DFT results

- CuPd₂Fe (space group P4/mmm, tetragonal), -0.75% uniaxial strain along [001]: r2SCAN+rVV10 magnetic moment per atom 0.9 Bohr magnetons per atom
- AuIn5 (space group P4/mmm): MS2 average DOS within approximately ±0.2 eV of the Fermi level 0.470 states/eV per atom
- NbAu5 (space group Cmmm), -2.4% uniaxial strain along [001], other dimensions held: DFT (r2SCAN) (remark: without LO-TO splitting) highest phonon wavenumber at q = 0 (without LO–TO splitting) 176 1/cm
- ordered Zn₀.₄Mg₀.₆Te (space group I4̄m2, tetragonal): DFT-LDA formation energy per atom -0.6 eV per atom
- AlLuIn₂S₆ (space group R3, rhombohedral): DFT (r2SCAN) unit-cell parameter a 6.483 angstrom, lattice constant c 17.55 angstrom, theoretical density 4.865 g/cm3, mean nearest-neighbor separation 2.481 angstrom, mean S–neighbor distance (4 nearest neighbors) 2.601 angstrom
- ScHf4Ti (space group Amm2): PET-OMat-S (machine-learned potential) (remark: without LO-TO splitting) highest phonon wavenumber at q = 0 (without LO–TO splitting) 212 1/cm
- FrCsAt2 (space group P4/mmm): r2SCAN+rVV10+SOC volume 51 Å3/atom
- Zn₄O₃S (space group I4̄2m, tetragonal): DFT (r2SCAN) (remark: without LO-TO splitting) highest phonon wavenumber at q = 0 (without LO–TO splitting) 500 1/cm